## reaction [Co(H2O)6]²⁺ + CHN4⁻ ⇌ [Co(CHN4)(H2O)5]⁺ + H2O in aqueous solution, ligand, in any protonation state: tetrazolate
r2SCAN-D4/SMD//B3LYP-D4 with 12 explicit outer waters results
remark: the same calculation in ωB97M-V/SMD missed its lab check; the method's mean absolute error on like measurements is 1.9 log units
log10 of the binding constant at 25 °C: 5.2

## cubic C (carbon) (space group No. 227), slip by 1/2[1-10] on the (111) plane, cut through the narrowly spaced double layer, i.e. the glide set
HSE06 on r2SCAN geometries results
remark: not checked against measurements
unstable stacking fault energy (also relaxed sideways): 6283 mJ/m²

## thermal atomic layer deposition of Mo3Si on the silicon-terminated (110) surface of Mo3Si from Mo(N(CH3)2)4, SiH4 and H2 pulsed in that order, doses: 10 Pa for 2 s then 100 Pa for 10 s then 100 Pa for 10 s, with 5 s purges
a mean-field microkinetic model on RPBE//rev-vdW-DF2 (worse than guessing on published processes) results
remark: this model missed its lab check; growth from the precursor alone may be false; the model has no sink for the precursor's carbon, so any that stays limits growth; saturation is unsure, as dense layers rebuild the surface; no growth of Mo3Si; that may be false, as this functional puts deposition too far uphill
net Mo growth per cycle (100 °C): 0.00 atoms/nm²
net Si growth per cycle (100 °C): 0.00 atoms/nm²
net Mo growth per cycle (200 °C): 0.00 atoms/nm²
net Si growth per cycle (200 °C): 0.00 atoms/nm²
net Mo growth per cycle (300 °C): 0.00 atoms/nm²
net Si growth per cycle (300 °C): 0.00 atoms/nm²

## monoclinic InGaZnO4 (IGZO) (space group No. 10), gallium self-interstitial (Ga(i)), host with row-type Ga–Zn order, defect in charge state q = +3
r²SCAN results
remark: metastable, as the same atoms form a lower defect
Bader charge of Ga (one atom 2.9 Å from the defect's centre): 1.93 e
Bader charge of O (one atom 2.9 Å from the defect's centre): -1.30 e
Bader charge of O (mean over 2 atoms 3.0 Å from the defect's centre): -1.29 e
Bader charge of In (one atom 3.1 Å from the defect's centre): 1.93 e
Bader charge of O (one atom 3.2 Å from the defect's centre): -1.29 e
Bader charge of O (one atom 3.3 Å from the defect's centre): -1.27 e

## orthorhombic Sr3Tl5 (space group No. 63), crystal structure from r2SCAN, cell edges b, a, c in order of increasing length
LAK + Boltzmann transport with a constant mean free path results
remark: the same calculation in r2SCAN missed its lab check
apparent carrier density from the size of the mean Hall coefficient at 295 K: 1.89 ×10²² cm⁻³
Hall mobility at 295 K per nm of mean free path: 1.08 cm²/(V s)

## free-standing rock-salt (Fm-3m) MgO(100) slab with 8 cation layers, 2×2 supercell, 4 H2O adsorbed on each surface per 35 Å² cell
r2SCAN+rVV10 results
remark: not checked against measurements; sensitive to the arrangement of H
magnitude of the difference between its faces' vacuum levels: 0.00 eV
change in ionisation energy from the bare film (from the bulk band edge, mean of both faces): -0.48 eV

## LiBi (space group P4/mmm)
r2SCAN+SOC + Boltzmann transport results
remark: the same calculation in r2SCAN missed its lab check
phonon-limited resistivity at 295 K (along a): 15.1 μΩ cm
phonon-limited resistivity at 295 K (along c): 40.3 μΩ cm
phonon-limited resistivity at 295 K (averaged over directions): 19.1 μΩ cm

## gaseous SiMe3(OAc)⁻, doublet, anion of: (acetato)trimethylsilane
ωB97X-D3(BJ) results
remark: the ion is at best metastable
smallest C-Si-O angle: 90 degrees
largest C-Si-O angle: 164 degrees
O-Si-O angle: 71 degrees

## polar orthorhombic (Pca21) HfO2 with Ce on 6.25% of the cation sites, (001) film at -3% biaxial strain, one quasi-random Hf30Ce2O64 cell, single domain, axis 1 the long one and 3 along the polarization as counted from fluorite
r2SCAN+rVV10 results
remark: functionals disagree widely
clamped-ion piezoelectric constant e33: 0.69 C/m²
internal-strain part of the piezoelectric constant e33: -1.29 C/m²

## cubic W (tungsten) (space group No. 229), chlorine interstitial at an edge dislocation with Burgers vector b = 1/2⟨111⟩, b = 1/2⟨111⟩, ξ ∥ ⟨112⟩, (110) glide plane, defect repeated periodically every 7.7 Å along the line
RPBE on PBEsol geometries results
remark: the same calculation in r2SCAN missed its lab check
binding energy to the dislocation (positive if they attract): 5.96 eV

## gas-phase reaction AsF3 + NH3 → AsF2(NH2) + HF
PBE0-D3(BJ) results
magnitude of the transition state's imaginary frequency: 649 cm-1
N-H distance in the transition state (breaking bond): 1.182 Å
As-F distance in the transition state (breaking bond): 2.246 Å
F-H distance in the transition state (forming bond): 1.245 Å
As-N distance in the transition state (forming bond): 1.947 Å

## Ta at the symmetric [1-100] tilt grain boundary with (11-21) boundary plane in hcp Ru, Γ = 1/0.84 atoms/nm²
RPBE results
remark: only its sign in r2SCAN was checked against measurements
Rice-Wang change in the work of separation per solute atom (negative if embrittling) (solute at its most stable site on either fracture surface): -0.17 eV